Calculated properties

Q: What does r2SCAN+rVV10 give for P-3m1 SnSe2(0001) on F-43m AlAs(111)A?
A: The ideal work of separation is 1.22 J m⁻², the minimum interfacial distance is 2.37 Å and the potential step due to the interface dipole is 0.457 eV.

Task: estimate the r2SCAN+rVV10 result for Pm-3m Ti3InN(111) on Fm-3m Au(111).
Answer: ideal work of separation 3.67 J m⁻², minimum interfacial distance 2.78 Å and contact potential difference (CPD) -0.581 eV

Q: What does r2SCAN+rVV10 give for Pnma InSbS3(001) on F-43m CdTe(111)B?
A: The ideal work of separation is 0.376 J m⁻², the minimum interfacial distance is 2.47 Å and the potential step due to the interface dipole is -0.245 eV.

Q: What does r2SCAN+rVV10 give for a tetragonal SrHBr (001)/cubic SrS (100) junction?
A: The ideal work of separation is 0.523 J m⁻², the minimum interfacial distance is 3.06 Å and the potential step due to the interface dipole is 0.740 eV.